{"compound": "free-standing (111) slab of nonpolar orthorhombic (Pbcn) ZrO₂ with 8 cation layers", "system": "Miller indices referred to a 5.0 × 5.6 × 5.2 Å cell, clean surface", "method": "r2SCAN+rVV10", "remark": "not checked against measurements; the Pbcn crystal isn't quite a minimum; it may have no barrier to the lower form; only metastable", "avg. bond length of surface O (CN = 2) [Å]": 2.00, "mean QTAIM charge of surface O with 2 nearest-neighbour cations [e]": -1.27, "avg. bond length of surface O (CN = 3) [Å]": 2.14, "mean QTAIM charge of surface O with 3 nearest-neighbour cations [e]": -1.36}
{"compound": "WF₆ + SiH₃OH → W(OSiH₃)F₅ + HF transition state (gas phase)", "system": "singlet path; second reactant: a molecular model of a lone silanol, in its smallest model; surface modeled: silica", "method": "ωB97X-D3(BJ)", "r_W–F (breaking bond) [Å]": 2.21, "MBO of the breaking W–F bond": 0.47, "r_H–O (breaking bond) [Å]": 1.27, "MBO of the breaking H–O bond": 0.35, "forming W–O bond length [Å]": 2.01, "BO_Mayer(W–O) of the forming bond": 0.80}